Calculated properties

With PBEsol ΔSCF on r2SCAN+rVV10 geometries, we obtain for a surface Ge atom (bonded to 3 Ge, and to Mo of the adsorbate; level with the adsorbate-free surface's top heavy atom) beside the adsorbed product of the step Ge-H* + MoO2Cl2 → Ge-MoO2Cl* + HCl on Ge(111), with one H on each top Ge atom (coverage 0.80 per nm²) (remark: its lab check passed, but had no case like this; a 3p hole stands in for the 3d one; the product may have lower forms) a core-level Ge 3d5/2 binding energy (from the vacuum level of the adsorbate-free surface, calibrated to one measured line) of 33.81 eV and a core-level Ge 3d5/2 binding-energy shift (relative to the substrate's own line) of 0.00 eV.

With r2SCAN ΔSCF on r2SCAN+rVV10 geometries, we obtain for a surface Ge atom (bonded to 2 Si and Ge, and to C of the adsorbate; 1.9 Å below the adsorbate-free surface's top heavy atom) beside reacted ZnEt2 (split into C2H5ClZn (with Cl from the slab, on Cl) and C2H5 (on Ge)) on Si0.5Ge0.5(100)-(2×1) slab whose dimer atoms each carry one Cl (coverage 0.82 per nm²) (remark: its lab check passed, but had no case like this; one random arrangement of the alloy; a 3p hole stands in for the 3d one; other products may be lower) a core-level Ge 3d5/2 binding energy (from the vacuum level of the adsorbate-free surface, calibrated to one measured line) of 34.97 eV, a core-level Ge 3d5/2 binding-energy shift (relative to the substrate's own line) of -0.01 eV, an initial-state part of the Ge 3d5/2 shift (relative to the substrate's own line) of -0.17 eV and a final-state (screening) part of the Ge 3d5/2 shift (relative to the substrate's own line) of 0.16 eV.